DFT results

[DFT (PBEsol)] Ir7Pb6Y4 (space group Im-3m, No. 229): ΔHf = -0.3 eV per atom
[revTPSS] AlB2-type scandium diboride: ΔHf = -0.9 eV per atom; vs experimental value: formation enthalpy = -63.3 kcal/mol (298 K)